Crystal & Symmetry & System & Theory & Remark & Energy relative to the diamond structure [meV/atom] \\
\hline
C & R$\bar{3}$m & initial symmetry R$\bar{3}$m, configuration 2 & LCBOP (force field) & doubtful: it includes the strain energy of another functional's geometry & -23.12 \\
R8 Si & R$\bar{3}$ & - & revPBE & doubtful: it includes the strain energy of another functional's geometry & 173.0 \\